Computed values

monoclinic HfO2(-111) bearing 2.3 terminal and 2.3 bridging OH groups per nm², after uptake of 3.1 HCl per nm², 1.31 nm² cell; r2SCAN+rVV10 (remark: a rebuilt layer, which a real surface needn't reach; from a provisional projection); ⟨ICOHP⟩ of Cl–Hf bonds, added Cl bound to 1 Hf: -3.70 eV; ⟨ICOBI⟩(Cl–Hf), added Cl, CN_Hf = 1: 0.57